First-principles data

| compound | space group | theory | result |
|---|---|---|---|
| BiSeBr | P3m1 | r2SCAN+D3(BJ) | volume 31.7 Å³/atom |
| Ti2ZnAl3 | P2/m | HSE06 | average DOS within approximately ±0.4 eV of the Fermi level 0.335 states/eV per atom |